formula & space group & case & theory & remark & result \\
\hline
CH2CHCH2 adsorbed on Ni-terminated δ-Ni2Si(100) (axes b < a < c) precovered with 5.7 SiCl per nm² & - & 1.05 nm² cell & rev-vdW-DF2 & the layer rearranges into a higher form than its reference, and a lower one may exist & adsorbate net charge from Bader charge analysis -0.08 e; work-function difference between the surface with and without the adsorbate -0.06 eV; wavenumber of the stiffest harmonic adsorbate mode 3146 cm⁻¹ \\
Cd-doped Ge (Fd-3m, 3.12 at.% substitutional Cd, 1.4×10²¹ cm⁻³) & - & periodic dopants in charge state q = 0, undoped lattice parameters from r2SCAN, w/o SOC, CB edge taken as E$_{c}$(L) & LAK on r2SCAN geometries & not checked against measurements & Fermi level depth below the valence band maximum (undoped host, rigid-band approximation, same hole concentration) 0.717 eV; density of states at E$_{F}$ with the host bands unperturbed and E$_{F}$ shifted to give the same hole concentration 7e+21 per eV per cm³ \\
3C-silicon carbide & - & Mn replacing Si (Mn$_{Si}$), 3C polytype, charge -1, spin 2, about Cs symmetry, nucleus: Si with 4 C at 1.83 to 1.89 Å, 3.11 Å from the atom with the most spin & HSE06 & - & Voronoi spin population of the atom 0.024 electrons; local s-channel spin population (PAW-sphere projection) 0.003 electrons; p-orbital spin population in the atom's PAW sphere 0.005 electrons; integrated d spin density inside the atomic PAW sphere 0.005 electrons \\
amorphous InZnO_x (In/Zn = 1/3) & - & Zn atom (neighbours O at 1.97, 1.99 and 2.03 Å; H at 1.59 Å; nearest metal Zn at 2.75 Å; 1.59 Å from the defect) at an O vacancy with one H 3.9 Å away (charge -1; as H on metal; the missing O was bonded to 1 In and 3 Zn; the metals nearest to the vacant site are Zn at 1.5 Å, Zn at 1.7 Å, Zn at 1.8 Å, Zn at 2.6 Å and Zn at 2.9 Å) & HSE06 ΔSCF on r2SCAN geometries & not checked against measurements; a learned potential made the glass; metals trap two of the electrons, and in HSE06 such forms are almost never as stable as charge +1; without the cell's charged background, about 0.2 eV higher per unit of positive charge & Zn 2p binding energy relative to the average for zinc in the defect-free film -0.16 eV \\
HCOOH* → HCOO* + H* on Ru(10-15) precovered with 1.2 dmbd nm⁻² & - & 1.69 nm² cell, dmbd: 2,3-dimethylbutadiene & optB88-vdW//rev-vdW-DF2 & the same calculation in rev-vdW-DF2 missed its lab check on clean surfaces' barriers; any barrier to entering the layer is left out & transition-state energy relative to the gas-phase reactant -0.89 eV \\
CH3CH2CH2CH adsorbed on Co/Si-terminated CoSi2(110) & - & - & rev-vdW-DF2 & - & adsorbate net charge from Bader charge analysis -1.17 e; work function shift on adsorption at 1 adsorbate per 1.21 nm² -0.38 eV; wavenumber of the stiffest harmonic adsorbate mode 3007 cm⁻¹ \\
beta-gallium oxide & - & Cu interstitial (Cu$_{i}$), q = +1 & r2SCAN + T-matrix & not checked against measurements; the defect's scattering is probably a little low; a charged defect's resonance can depend on the cell's size & lowest frequency of resonant phonon scattering, identified from phase shifts, sharp or broad 1.9 THz \\
monoclinic zirconia & - & Hf-F pair (Hf$_{Zr}$–F$_{O}$), charge 0, spin 1/2, on the O site with 3 Zr at a mean 2.09 Å, about C1 symmetry, nucleus: Zr with 7 O at 2.07 to 2.26 Å, 3.39 Å from the atom with the most spin & HSE06 & - & Voronoi spin population of the atom 0.034 electrons; local s-channel spin population (PAW-sphere projection) 0.004 electrons; integrated d spin density inside the atomic PAW sphere 0.026 electrons \\
Ti substituting for Ru at the coincidence interface of RuAl(110) with O-terminated α-quartz SiO2(0001) & - & substituting for Ru 2.5 Å from the interface plane, one solute atom per 1.26 nm², matched at 10:6 surface cells, rotated by 0°, SiO2 strained by 1.1% and -1% & r2SCAN & not checked against measurements; an idealized interface, with no sites tried inside the SiO2; the partner has distorted; may not be fully relaxed; the host has moments that may be an artifact; the interface was relaxed in a higher electronic state & segregation energy relative to a substitutional site in bulk RuAl (negative = favorable segregation) -2.35 eV \\
Sc-doped polar orthorhombic HfO$_{2}$ (Pca2₁) with Sc on 12.5% of cation sites and charge-compensating vacancies on 3.12% of O sites & - & (111) epitaxial film, biaxial strain of -2%, alloy modelled by one Hf$_{28}$Sc$_{4}$O$_{62}$ SQS, spatially uniform switching by oxygen transit through the metal planes, via Pbcm & r2SCAN+rVV10 & includes an atom's hop to another site & average anion displacement during polarization switching, measured against the cations 0.748 Å; path-averaged effective charge of an anion -2.02 e \\
amorphous GaZnO_x (Ga/Zn = 1/1) & - & O atom (neighbours Ga at 1.85 Å (which has 4 O), Ga at 1.91 Å (4 O), Zn at 2.11 Å (4 O); 1.55 Å from the defect) at an O vacancy (charge +2; the missing O was bonded to 2 Ga and 2 Zn; nearest metals Ga at 1.8 Å, Ga at 2.0 Å, Zn at 2.1 Å, Zn at 2.6 Å and Zn at 3.4 Å), 1 eV broadening, energies calibrated against the measured ZnO peak & r2SCAN with half a core hole & such values missed their lab check; a learned potential made the glass & leading-edge position of the O K-edge XAS at σ$_{abs}$ = 0.25 Mb 532.43 eV; centre of gravity of the oxygen K-edge X-ray absorption spectrum over 528–548 eV 538.72 eV; O K-edge XAS peak position (1st of 3 peaks) 534.4 eV; hν at the 2nd of 3 O K-edge absorption maxima 541.7 eV; energy of the 3rd of 3 peaks in the O K-edge XAS spectrum 545.8 eV \\
fluorinated alpha-Al$_{2}$O$_{3}$(0001), 15.3 F/nm² & - & ligand transfer F* + AlCl2(CH3) → Cl* + AlFCl(CH3), which hands Cl to a top Al atom (originally bonded to 3 O and 3 F), 1.37 nm² surface cell & r2SCAN+rVV10 & this method missed its lab check on barriers; a surface atom is also pulled from its site; the product has a lower form & overall energy barrier, desorption included (largest energy rise from any state to any later state) 3.02 eV \\
reaction Ni(acac)2* → Ni(CH3C(O)CHC(CH2)O)(acac)* + H* on Ni/Si-terminated NiSi(111) precovered with 2.6 N(CH3)2 per nm² & - & 1.54 nm² cell, acac: acetylacetonate & harmonic transition-state theory on optB88-vdW//rev-vdW-DF2 & the same calculation in rev-vdW-DF2 missed its lab check on clean surfaces' barriers; the layer rearranges into a higher form than its reference, and a lower one may exist; an adsorbed state may be short-lived; a lower path, on which other bonds change too, may exist; only an estimate, as no saddle converged; may be too fast, as any rise to the separated fragments isn't counted & log10 of the forward rate constant in s⁻¹ at 200 °C -3.4; log10 of the forward rate constant in s⁻¹ at 300 °C -0.5; log10 of the forward rate constant in s⁻¹ at 400 °C 1.5 \\
aqueous-phase Si–N bond cleavage of Si(OSiH$_{3}$)$_{2}$(NH$_{2}$)–NHSiH$_{3}$ (silicon oxynitride cluster) by F⁻ in the presence of NH$_{4}$⁺ & - & associative mechanism, 3 additional explicit waters, preformed etchant complex at 1 mol/L & ωB97M-V/C-PCM//B3LYP-D4 & this method missed its lab check & G(product complex) − G(separated reactants) at 25 °C -29.5 kJ mol⁻¹ \\
a layer of atomic H on the Mo(100) surface & - & 15.1 H atoms/nm² & r2SCAN+rVV10 on rescaled rev-vdW-DF2 geometries & the same calculation in rev-vdW-DF2 missed its lab check on pure metals & ΔE$_{ads}$ per H atom referenced to ½ H$_{2}$(g), exothermic negative -0.69 eV \\
reaction AlH3(N(CH3)3)* → AlH3* + N(CH3)3* on Al/Sc-terminated Al3Sc(111) precovered with 2.5 (MeCp) per nm² & - & surface cell area 2.03 nm² & RPBE//rev-vdW-DF2 & the surface itself rearranges; the layer rearranges into a higher form than its reference, and a lower one may exist; may include a further rebuilding of the surface; it binds differently on the clean surface; the clean surface's cell may differ in width & difference in gas-referenced transition-state energy between the covered and clean surfaces (covered − clean) 1.07 eV \\
B-Nb2O5 & C2/c & Rh on Nb's site, in the growth that favours it most, with chemical potentials relative to the elements of -0.74 eV for Rh and -7.36 eV for Nb & r2SCAN with HSE06 band edges & not checked against measurements & defect formation energy of the +2 charge state for E$_{F}$ at the valence band edge -0.17 eV; defect formation energy of the +1 charge state for E$_{F}$ at the valence band edge 0.58 eV; defect formation energy of the 0 charge state for E$_{F}$ at the valence band edge 2.02 eV; defect formation energy of the -1 charge state for E$_{F}$ at the valence band edge 4.03 eV; defect formation energy of the -2 charge state for E$_{F}$ at the valence band edge 6.18 eV; formation energy (E$_{F}$ = E$_{g}$/2) 2.00 eV \\
o-hafnium oxide & Pca2$_{1}$, No. 29 & Si-C pair (Si$_{Hf}$–C$_{O}$), charge +1, spin 1/2, on the O site with 4 Hf at a mean 2.18 Å, about C1 symmetry, nucleus: C with 1 O at 1.43 Å, 1 Si at 1.85 Å and 2 Hf at 2.35 to 2.82 Å, part of the defect and with the most spin & r2SCAN on HSE06 geometries & the electron may be partly the host's own; in a test radical the isotropic part was over 25% off the all-electron value & carbon-13 contact hyperfine coupling 159 MHz; ¹³C anisotropic hyperfine parameter b (A∥ = a + 2b) 71.2 MHz \\
amorphous HfF4 & - & ligand transfer F* + SOCl2 → Cl* + SOFCl, which hands Cl to a top Hf atom (originally bonded to 6 F), 1.39 nm² cell & transition-state theory on RPBE//r2SCAN+rVV10 & r2SCAN+rVV10 missed its lab check on barriers; a lower path may exist; one site of one small amorphous model; the barrier may be largely the molecule's release from another site & common logarithm of the reaction frequency per free site in s⁻¹ at 150 °C, gas supplied at 1 Torr -14.1; common logarithm of the reaction frequency per free site in s⁻¹ at 250 °C, gas supplied at 1 Torr -11.4; common logarithm of the reaction frequency per free site in s⁻¹ at 350 °C, gas supplied at 1 Torr -9.5 \\
rutile tin dioxide & P4$_{2}$/mnm, No. 136 & Ni replacing Sn (Ni$_{Sn}$), charge -1, spin 3/2, about D2h symmetry, nucleus: O with 1 Ni at 2.01 Å and 2 Sn at 2.05 Å, 2.01 Å from the atom with the most spin, mean of 2 alike & HSE06 & the ground state is unsure & p-orbital spin population in the atom's PAW sphere 0.112 electrons \\
the gas-phase abstraction Al(CH3CH(CH3)O)(CH3)2 + H → Al(CH3CH(CH2)O)(CH3)2 + H2 & - & - & transition-state theory with Eckart tunneling on ωB97M-V//ωB97X-D3(BJ) & - & base-10 logarithm of the high-pressure-limit probability of reaction per collision at 100 °C -8.2; base-10 logarithm of the high-pressure-limit probability of reaction per collision at 200 °C -7.2; base-10 logarithm of the high-pressure-limit probability of reaction per collision at 300 °C -6.5; base-10 logarithm of the high-pressure-limit probability of reaction per collision at 400 °C -5.9 \\
interstitial Ga near the a-SiO$_{2}$/a-InGaZnO$_{4}$ interface in structure model 2 & - & 0.9 Å into the amorphous InGaZnO4 from interface 2, bonded to 5 O at charge +3, bonded to 3 O + 1 Si at charge +1, Fermi level at the VBM of amorphous InGaZnO4, against α-Ga & HSE06 & one site in one model; includes a wider rearrangement of the stack; a hybrid's energy for a metal is a doubtful reference; not checked against measurements & formation energy for a defect charge of +1 -2.05 eV \\
α-cristobalite SiO2(101) with 4.9 single silanols per nm² & - & band of the bend of OH bonded to Si (mixed with the Si-O stretch of OH bonded to Si; motion of the slab's own bonds; one mode per cell) at the reacting site before the step O-H* + Si(nPr)Cl3 → O-SiCl3* + C3H8, 1.6 nm² cell & rev-vdW-DF2 & such values missed their lab check in r2SCAN+rVV10 & harmonic wavenumber 976 cm⁻¹ \\
wurtzite beryllium oxide & - & W replacing Be (W$_{Be}$) & HSE06 & - & minimum W–O interatomic distance in charge state +1 1.88 Å; off-center distance of the W dopant, charge state +1 0.33 Å; minimum W–O interatomic distance in charge state 0 1.97 Å; off-center distance of the W dopant, charge state 0 0.42 Å; minimum W–O interatomic distance in charge state -1 1.97 Å; off-center distance of the W dopant, charge state -1 0.59 Å \\